Crystal, Space group, Case, Theory, Result
TiMoCr₂, "Fm-3m, #225", -, DFT-PBE, lowest zone-center optical phonon frequency (negative if imaginary) 233.4 cm^-1
Sr₂ZrGeS₆, "P-3m1, #164", -, SevenNet-0 (machine-learned potential), lowest zone-center optical phonon frequency (negative if imaginary) -95.38 cm^-1
germanium(II) selenide, -, "nanosheet, +3% biaxial strain in its plane", DFT (LDA), lowest zone-center optical phonon frequency (negative if imaginary) 70.97 cm^-1
CuH, P63mc, -, vdW-DF, lowest zone-center optical phonon frequency (negative if imaginary) 98.36 cm^-1
LiPtGaCl₆, "P-31c, #163", -, MACE-MPA-0 (machine-learned potential), lowest zone-center optical phonon frequency (negative if imaginary) -119.6 cm^-1
Zn₂InAlO₅, "P6₃/mmc, #194", -1% biaxial strain in the (0001) plane, DFT-PBEsol, lowest zone-center optical phonon frequency (negative if imaginary) 37.53 cm^-1; average electronic part of the relative permittivity 4.229; polarization-averaged long-wavelength refractive index 2.057; birefringence (n_e − n_o) -0.018
InGa₂As₃, "I-4m2, #119", -, RPBE, lowest zone-center optical phonon frequency (negative if imaginary) 58.18 cm^-1
Au₂PdIn, "P4/mmm, #123", -, DFT (LDA), lowest zone-center optical phonon frequency (negative if imaginary) 81.53 cm^-1
Rb₂PbO₃, "Cmcm, #63", -, MACE-MPA-0 (machine-learned potential), lowest zone-center optical phonon frequency (negative if imaginary) -46.57 cm^-1
La2PtSnO6, R-3, -, MACE-MPA-0 (machine-learned potential), lowest zone-center optical phonon frequency (negative if imaginary) -70.25 cm^-1
rubidium tetrachloropalladate(II), "P4/mmm, #123", -, DFT (r2SCAN), lowest zone-center optical phonon frequency (negative if imaginary) 70.02 cm^-1
Cd₂HgS₃, "P3m1, #156", -1% biaxial strain in the (0001) plane, Stillinger-Weber (force field), lowest zone-center optical phonon frequency (negative if imaginary) 60.55 cm^-1